Computed values

## clean (11$\bar{2}$0) surface of GaN, neutral P atom on N's site, 1.14 nm² simulation cell
r²SCAN+rVV10 results
remark: this method missed its lab check
segregation energy from the fifth atomic layer to the surface layer (negative if favourable): -2.58 eV
segregation energy E(atomic layer 2) − E(atomic layer 5): -0.41 eV
segregation energy E$_{seg}$ in the third atomic layer relative to the fifth (negative if favourable): -0.24 eV
segregation energy to the fourth atomic layer, referenced to the fifth layer (negative if favorable): -0.06 eV

## H at an O vacancy site in amorphous In Ge oxide with In and Ge in the atomic ratio 5:1, averaged over sites
HISS results
remark: a learned potential made the glass; not checked against measurements; some of its traps are shallow in r2SCAN, and may ionise in a larger cell
(+/-) defect level below the bottom of the conduction band: -0.55 eV
trap depth below E$_{C}$ of the (+1/-1) level, after any downhill migration hop in each charge state: -0.70 eV